Within r2SCAN+rVV10, C11H15BO3 (P-1) is found to have an energy separation ΔE to the next valence band of 0.30 eV.
Within r2SCAN+rVV10, CsGeI2Br (Cm) is found to have an energy separation ΔE to the next valence band of 1.33 eV.
CsPbF5 (Imma) was studied in r2SCAN, where its energy separation ΔE to the next valence band equals 0.00 eV.
Al2SiO4F2 (Pnma) was studied in r2SCAN, where its energy separation ΔE to the next valence band equals 0.00 eV.
Within r2SCAN, Ti2ON2 (P1) is found to have an energy separation ΔE to the next valence band of 0.12 eV.
cesium nickel arsenide (Cs2NiAs2) (Cmcm) was studied in r2SCAN+rVV10, where its energy separation ΔE to the next valence band equals 0.37 eV.
CaZnSiO4 (Cmcm) was studied in r2SCAN, where its energy separation ΔE to the next valence band equals 0.21 eV.
Within r2SCAN+rVV10, SrYAuSe3 (Cmcm) is found to have an energy separation ΔE to the next valence band of 0.02 eV.
BaCaB2O5 (P2_1/c) was studied in r2SCAN, where its energy separation ΔE to the next valence band equals 0.00 eV.
PtGeAs (Pbca) was studied in r2SCAN, where its energy separation ΔE to the next valence band equals 0.36 eV.
TiO2(B) was studied in r2SCAN, where its energy separation ΔE to the next valence band equals 0.02 eV.
C7H7BrN2S (P-1) was studied in r2SCAN+rVV10, where its energy separation ΔE to the next valence band equals 0.00 eV.
CsBeBr3 (C2/m) was studied in r2SCAN+rVV10, where its energy separation ΔE to the next valence band equals 0.00 eV.
Within r2SCAN, CaZn3F8 (Cm) is found to have an energy separation ΔE to the next valence band of 0.04 eV.
Within r2SCAN, Na2PmBiS4 (P2/m) is found to have an energy separation ΔE to the next valence band of 0.82 eV.
K2TiSi3O9 (R3) was studied in r2SCAN, where its energy separation ΔE to the next valence band equals 0.03 eV.
Within r2SCAN, LiH2PO3 (Pna2_1) is found to have an energy separation ΔE to the next valence band of 0.00 eV.
C26H24Cl6N2O2Pt (P-1) was studied in r2SCAN+rVV10, where its energy separation ΔE to the next valence band equals 0.12 eV.
strontium scandium vanadium oxide (Sr2ScVO6) (Fm-3m) was studied in r2SCAN, where its energy separation ΔE to the next valence band equals 0.00 eV.
CsLiTeBr6 (P312) was studied in r2SCAN+rVV10, where its energy separation ΔE to the next valence band equals 0.35 eV.
Within r2SCAN, lithium tantalum iridium antimonide (LiTa3Ir4Sb4) (I-42m) is found to have an energy separation ΔE to the next valence band of 0.00 eV.
Within r2SCAN, calcium hafnium molybdenum nitride (Ca3Hf3MoN8) (R-3m) is found to have an energy separation ΔE to the next valence band of 0.00 eV.
Within r2SCAN, manganese sulfide (MnS2) (P2_1/c) is found to have an energy separation ΔE to the next valence band of 0.00 eV.
Within r2SCAN+rVV10, C14H18N4O4S2 (P-1) is found to have an energy separation ΔE to the next valence band of 0.14 eV.
Within r2SCAN, Rb3Er(PO4)2 (P-3m1) is found to have an energy separation ΔE to the next valence band of 0.00 eV.
Within r2SCAN+rVV10, Ag2HgSiTe3Se (Cm) is found to have an energy separation ΔE to the next valence band of 0.16 eV.
barium cerium tantalum nitride (Ba2CeTa2N6) (I4/mmm) was studied in r2SCAN, where its energy separation ΔE to the next valence band equals 0.21 eV.
Cs2LiAlAs2 (Ibam) was studied in r2SCAN+rVV10, where its energy separation ΔE to the next valence band equals 0.25 eV.
BaAu2GeS4 (I222) was studied in r2SCAN+rVV10, where its energy separation ΔE to the next valence band equals 1.18 eV.
SnSe (I4mm) was studied in r2SCAN+rVV10, where its energy separation ΔE to the next valence band equals 2.31 eV.
cesium zinc titanium selenide (Cs2ZnTiSe4) (Fddd) was studied in r2SCAN+rVV10, where its energy separation ΔE to the next valence band equals 0.00 eV.
Within r2SCAN+rVV10, C15H10N2S (P-1) is found to have an energy separation ΔE to the next valence band of 0.03 eV.